Calculated properties

| Crystal | Theory | Remark | Volume per cation [Å³] |
|---|---|---|---|
| bulk brookite (Pbca) TiO2 | r2SCAN+rVV10 | not checked against measurements | 31.94 |